Compound & System & Theory & Remark & Result \\
\hline
α-cristobalite SiO2(101) with 4.9 single silanols per nm² & C atom (in C3H9O3Si; bonded to 3 H and Si; one of 2 alike) of the adsorbed product of the step O-SiMe3* + O3 → O-SiMe2(CH2-OOOH)* (earlier: SiMe3(NMe2) binds at O-H and loses NMe2 as HNMe2), coverage 0.61 per nm² & HSE06 ΔSCF on r²SCAN+rVV10 geometries & not checked against measurements; the product may have lower forms & C 1s core-level shift (CLS) from the C site with 3 H and one Si as nearest neighbors in an isolated DMATMS molecule 0.00 eV \\
Mo(110) with half a monolayer of O adsorbed at three-fold hollows in a (2×1) pattern & C atom (in CO; bonded to O, and to 3 Mo of the surface) of reacted tricarbonyl(2,3-dimethylbutadiene)ruthenium (split into C8H10O2Ru (on Mo and O) and CO (on Mo)), θ = 0.89 nm⁻² & PBEsol ΔSCF on r²SCAN+rVV10 geometries & not checked against measurements; other products may be lower & C 1s core-level shift (work function of the adsorbate-free surface added) with respect to C bound to O and Ru in gaseous Ru(dmbd)(CO)$_3$ -2.41 eV \\
hydroxylated monoclinic HfO$_2$(-111) surface (2.3 terminal OH/nm², 2.3 bridging OH/nm²) & C atom (in C9H17HfN2; bonded to 3 H and N; one of 4 alike) of the adsorbed product of the step O-H* + HfCp(NMe2)3 → O-Hf(C5H5)(NMe2)2* + HNMe2, θ = 0.76 nm⁻² & PBEsol ΔSCF on r²SCAN+rVV10 geometries & not checked against measurements; the product may have lower forms & C 1s binding energy shift vs. C bound to 3 H and N in HfCp(NMe2)3 vapor -0.56 eV \\
clean Ru(0001) & C atom (in C2H5; bonded to 2 H and C, and to 3 Ru of the surface; one of 2 alike) of the adsorbed product of the step ZnEt* → Zn* + Et* (earlier: ZnEt2 dissociates at its bond to Et), θ = 0.99 nm⁻² & PBEsol ΔSCF on r²SCAN+rVV10 geometries & not checked against measurements; the product may have lower forms & C 1s binding energy shift relative to C bonded to 3 H and C in gas-phase diethylzinc, after adding the work function of the adsorbate-free surface -0.66 eV \\
Al$_2$O$_3$(0001) (α phase, clean surface) & C atom (bonded to 3 H and N; one of 4 alike) of intact adsorbed SiMe2(NMe2)2, θ = 0.73 nm⁻² & r²SCAN ΔSCF on r²SCAN+rVV10 geometries & not checked against measurements; at best metastable, as a reacted form is lower & carbon 1s core-level shift (CLS) vs. the C atom with 3 H and one N as nearest neighbours in the free SiMe2(NMe2)2 molecule 0.40 eV; initial-state contribution to the C 1s core-level shift relative to C bonded to 3 H and N in gas-phase SiMe2(NMe2)2 1.34 eV; final-state screening contribution to the C 1s core-level shift vs C bound to 3 H and one N in gaseous bis(dimethylamino)dimethylsilane -0.94 eV \\
bare (100)-oriented silicon surface with asymmetric dimers in a primitive (2×2) pattern & C atom (bonded to H and 2 C) of intact adsorbed hexafluoroacetylacetone (enol), θ = 0.85 nm⁻² & PBEsol ΔSCF on r²SCAN+rVV10 geometries & not checked against measurements; less sure, as electrons probably drifted into a level that the hole pulls down & ΔBE(C 1s) vs. C bonded to H and 2 C in Hhfac(g) -2.10 eV \\
clean Ir(111) & C atom (bonded to 3 H and Pt; C-Pt 2.05 Å) of intact adsorbed Pt(MeCp)Me3, θ = 0.98 nm⁻² & r²SCAN ΔSCF on r²SCAN+rVV10 geometries & not checked against measurements; a charge-transfer final state, so the main line may lie higher & C 1s core-level shift with respect to C bound to 3 H and Pt in gaseous Pt(MeCp)Me3 after adding the adsorbate-free surface's work function 0.34 eV; final-state (screening) part of the C 1s shift (relative to C bonded to 3 H and Pt in gaseous Pt(MeCp)Me3, after adding the adsorbate-free surface's work function) -1.87 eV \\